Computed values

## α-Al2O3 in R-3c, gallium-nitrogen pair (Ga_Al–N_O), charge +2, spin 1/2, about C1 symmetry, nucleus: O with 4 Al at 1.84 to 2.01 Å, 2.41 Å from the atom with the most spin
HSE06 results
isotropic hyperfine interaction with the oxygen-17 nucleus: -14.4 MHz
¹⁷O anisotropic HFCC A_aniso (A∥ = A_iso + 2A_aniso): -13.7 MHz
¹⁷O CQ: 2.30 MHz
asymmetry parameter η: 0.11
∫(ρ↑ − ρ↓) dV over the atom's Voronoi cell: 0.075 electrons
Ns↑ − Ns↓ in the atom's PAW sphere: 0.002 electrons

## monoclinic ZrO2 in P21/c, Hf on Zr's site next to Si on Zr's site, charge -1, spin 1/2, about C1 symmetry, nucleus: O with 1 Si at 1.67 Å and 2 Zr at 2.12 to 2.20 Å, 1.67 Å from the atom with the most spin
HSE06 results
isotropic hyperfine interaction with the oxygen-17 nucleus: -50.9 MHz
¹⁷O anisotropic HFCC A_aniso (A∥ = A_iso + 2A_aniso): -9.49 MHz
¹⁷O CQ: -2.88 MHz
asymmetry parameter η: 0.57
∫(ρ↑ − ρ↓) dV over the atom's Voronoi cell: 0.057 electrons
Ns↑ − Ns↓ in the atom's PAW sphere: 0.006 electrons

## β-Ga2O3 in C2/m, In on Ga's site next to Li on Ga's site, charge -1, spin 1/2, on the Ga site with 4 O at a mean 1.84 Å and the Ga site with 6 O at a mean 2.00 Å, about C1 symmetry, nucleus: O with 3 Ga at 1.85 to 1.95 Å, 2.76 Å from the atom with the most spin
PBEsol on HSE06 geometries results
isotropic hyperfine interaction with the oxygen-17 nucleus: 0.96 MHz
¹⁷O anisotropic HFCC A_aniso (A∥ = A_iso + 2A_aniso): -2.36 MHz
¹⁷O CQ: 7.03 MHz
∫(ρ↑ − ρ↓) dV over the atom's Voronoi cell: 0.012 electrons

## low quartz (SiO2), carbon-potassium pair (C_Si–K_i), charge 0, spin 1/2, about C1 symmetry, nucleus: O with 1 C at 1.38 Å, 1 Si at 1.64 Å and 1 K at 2.80 Å, 1.38 Å from the atom with the most spin
PBEsol on HSE06 geometries results
isotropic hyperfine interaction with the oxygen-17 nucleus: -7.76 MHz
¹⁷O anisotropic HFCC A_aniso (A∥ = A_iso + 2A_aniso): -16.4 MHz
¹⁷O CQ: -8.73 MHz
∫(ρ↑ − ρ↓) dV over the atom's Voronoi cell: 0.092 electrons

## HfZrO4 in Pc, nitrogen-titanium pair (N_O–Ti_Hf), polar orthorhombic phase, Hf and Zr in alternate (001) planes, charge 0, spin 1/2, on the O site with 2 Hf and 1 Zr at a mean 2.11 Å, about C1 symmetry, nucleus: O with 1 Hf at 2.05 Å, 1 Ti at 2.07 Å and 1 Zr at 2.16 Å, 2.62 Å from the atom with the most spin
r²SCAN on HSE06 geometries results
remark: this charge is never the stable one; in a test radical the isotropic part was over 25% off the all-electron value
isotropic hyperfine interaction with the oxygen-17 nucleus: -11.3 MHz
¹⁷O anisotropic HFCC A_aniso (A∥ = A_iso + 2A_aniso): -7.50 MHz

## wurtzite ZnO in P63mc, S on O's site, charge +1, spin 1/2, about C1 symmetry, nucleus: O with 4 Zn at 1.94 to 2.00 Å, 3.27 Å from the atom with the most spin, mean of 2 alike
r²SCAN on HSE06 geometries results
remark: this charge is never the stable one; not fully relaxed; probably depends on the cell's size; sensitive to the k-mesh; in a test radical the isotropic part was over 25% off the all-electron value
isotropic hyperfine interaction with the oxygen-17 nucleus: -6.37 MHz
¹⁷O anisotropic HFCC A_aniso (A∥ = A_iso + 2A_aniso): -7.21 MHz

## m-HfO2, tin-tungsten pair (Sn_Hf–W_Hf), charge 0, spin 1, about C1 symmetry, nucleus: O with 1 W at 2.04 Å, 1 Hf at 2.05 Å and 1 Sn at 2.10 Å, 2.04 Å from the atom with the most spin
r²SCAN on HSE06 geometries results
remark: in a test radical the isotropic part was over 25% off the all-electron value
isotropic hyperfine interaction with the oxygen-17 nucleus: -2.78 MHz
¹⁷O anisotropic HFCC A_aniso (A∥ = A_iso + 2A_aniso): -4.09 MHz

## MgO in Fm-3m, Li on Mg's site next to Na on Mg's site, charge 0, spin 1, about C2v symmetry, nucleus: O with 4 Mg at 2.03 to 2.15 Å and 1 Na at 2.27 Å, with the most spin, mean of 2 alike
DD-PBE0 on HSE06 geometries results
remark: HSE06, which gave the structure, may spread the hole too far
isotropic hyperfine interaction with the oxygen-17 nucleus: -19.6 MHz
¹⁷O anisotropic HFCC A_aniso (A∥ = A_iso + 2A_aniso): -59.3 MHz
¹⁷O CQ: -15.7 MHz
∫(ρ↑ − ρ↓) dV over the atom's Voronoi cell: 0.788 electrons